HSE06 hybrid DFT gives a (11-20) slab of intermetallic MgYAu2Zn2 (P-3m1, trigonal) (slab thickness = 4.4 Å) an E_vac − EF of 4.0 eV.